Simulation summary

Compound & Symmetry & Functional & Result \\
\hline
ordered KTe$_{0.5}$Se$_{1.5}$ & P2$_{1}$/c & r2SCAN+rVV10 & 44 component of the elastic stiffness tensor in Voigt notation 3.0 GPa; 55 component of the elastic stiffness tensor in Voigt notation 7.6 GPa; 66 component of the elastic stiffness tensor in Voigt notation 3.4 GPa; 15 component of the elastic stiffness tensor in Voigt notation 4.3 GPa; 25 component of the elastic stiffness tensor in Voigt notation -0.4 GPa; 35 component of the elastic stiffness tensor in Voigt notation -5.4 GPa \\
C$_{10}$H$_{8}$CoN$_{14}$ & C2/c & r2SCAN+rVV10 & 44 component of the elastic stiffness tensor in Voigt notation 4.2 GPa; 55 component of the elastic stiffness tensor in Voigt notation 8.6 GPa; 66 component of the elastic stiffness tensor in Voigt notation 7.6 GPa; 15 component of the elastic stiffness tensor in Voigt notation -1.9 GPa; 25 component of the elastic stiffness tensor in Voigt notation -5.7 GPa; 35 component of the elastic stiffness tensor in Voigt notation -6.8 GPa \\
V$_{3}$O$_{4}$F$_{2}$ & Pc & r2SCAN+U & 46 component of the elastic stiffness tensor in Voigt notation -2.6 GPa \\
C12H14N4O3 & P-1 & r2SCAN+rVV10 & 11 component of the elastic stiffness tensor in Voigt notation 25.6 GPa; 12 component of the elastic stiffness tensor in Voigt notation 8.3 GPa; 13 component of the elastic stiffness tensor in Voigt notation 8.2 GPa; 22 component of the elastic stiffness tensor in Voigt notation 20.5 GPa; 23 component of the elastic stiffness tensor in Voigt notation 7.2 GPa; 33 component of the elastic stiffness tensor in Voigt notation 22.8 GPa \\
Pd$_{3}$InSb$_{2}$ & Cmcm & r2SCAN & 44 component of the elastic stiffness tensor in Voigt notation 60.4 GPa; 55 component of the elastic stiffness tensor in Voigt notation 55.0 GPa; 66 component of the elastic stiffness tensor in Voigt notation 16.2 GPa \\
YMg$_{5}$Pt$_{6}$ & P2/m & r2SCAN & 44 component of the elastic stiffness tensor in Voigt notation 61.0 GPa; 55 component of the elastic stiffness tensor in Voigt notation 43.6 GPa; 66 component of the elastic stiffness tensor in Voigt notation 63.8 GPa; 15 component of the elastic stiffness tensor in Voigt notation -12.9 GPa; 25 component of the elastic stiffness tensor in Voigt notation 16.9 GPa; 35 component of the elastic stiffness tensor in Voigt notation -2.8 GPa \\
Li$_{4}$ScOsO$_{6}$ & C2 & r2SCAN & 44 component of the elastic stiffness tensor in Voigt notation 42.9 GPa; 55 component of the elastic stiffness tensor in Voigt notation 47.8 GPa; 66 component of the elastic stiffness tensor in Voigt notation 78.4 GPa; 15 component of the elastic stiffness tensor in Voigt notation 19.8 GPa; 25 component of the elastic stiffness tensor in Voigt notation -22.2 GPa; 35 component of the elastic stiffness tensor in Voigt notation -1.8 GPa \\
BaNiCuP$_{2}$ & I$\bar{4}$m2 & r2SCAN & 11 component of the elastic stiffness tensor in Voigt notation 154 GPa; 12 component of the elastic stiffness tensor in Voigt notation 15.1 GPa; 13 component of the elastic stiffness tensor in Voigt notation 58.8 GPa; 33 component of the elastic stiffness tensor in Voigt notation 97.1 GPa; 44 component of the elastic stiffness tensor in Voigt notation 48.5 GPa; 66 component of the elastic stiffness tensor in Voigt notation 27.5 GPa \\